Computed values

non-crystalline Sr0.31B0.28Al0.23Si0.18O0.688N0.498 by r²SCAN+rVV10 (remark: a learned potential made the glass) → bond length averaged over all bonds 2.104 angstrom, formation energy relative to the pure elements -2.258 eV atom⁻¹
non-crystalline 71.8SiO2–17.9Na2O–10.3B2O3 (mol%) by r²SCAN+rVV10 (remark: a learned potential made the glass) → bond length averaged over all bonds 1.857 angstrom, formation energy relative to the pure elements -2.765 eV atom⁻¹
non-crystalline Si0.5Ca0.27B0.14Y0.09O0.824N0.527 by r²SCAN+rVV10 (remark: a learned potential made the glass) → bond length averaged over all bonds 2.015 angstrom, formation energy relative to the pure elements -2.377 eV atom⁻¹
non-crystalline Si0.72Ca0.18B0.1O0.438N0.888 by r²SCAN+rVV10 (remark: a learned potential made the glass) → bond length averaged over all bonds 1.907 angstrom, formation energy relative to the pure elements -1.724 eV atom⁻¹
non-crystalline Si0.61Mg0.18B0.12Al0.09O0.894N0.548 by r²SCAN+rVV10 (remark: a learned potential made the glass) → bond length averaged over all bonds 1.753 angstrom, formation energy relative to the pure elements -2.173 eV atom⁻¹
amorphous Si36B26Al24Ca14 oxynitride with 30% N by r²SCAN+rVV10 (remark: a learned potential made the glass) → bond length averaged over all bonds 1.829 angstrom, formation energy relative to the pure elements -2.405 eV atom⁻¹
non-crystalline Si0.51Mg0.2B0.19Al0.1O0.694N0.641 by r²SCAN+rVV10 (remark: a learned potential made the glass) → bond length averaged over all bonds 1.779 angstrom, formation energy relative to the pure elements -1.978 eV atom⁻¹
amorphous Si51Sr27B22 oxide by r²SCAN+rVV10 (remark: a learned potential made the glass) → bond length averaged over all bonds 1.969 angstrom, formation energy relative to the pure elements -2.996 eV atom⁻¹